First-principles data

- In$_{2}$S$_{3}$ bilayer (α-In$_{2}$Se$_{3}$ type) with the upper layer fourfold side down on the lower layer fourfold side up, sliding from AcBbA BcCaB to AcBbA CaAbC, biaxial strain of +4%, stacking sequence read from the bottom up, capital letters denote anions: rev-vdW-DF2 (remark: not checked against measurements; this method probably binds layers somewhat too strongly) interlayer E$_{bind}$ 15.95 meV Å⁻²
- 5-layer stack of BN in Ab Bc Cb Ac Ca stacking, site letters run upward through the stack, cations lowercase and anions uppercase: optB86b-vdW (remark: not checked against measurements; this method probably binds layers somewhat too strongly) interlayer E$_{bind}$ (per interface) 25.43 meV Å⁻²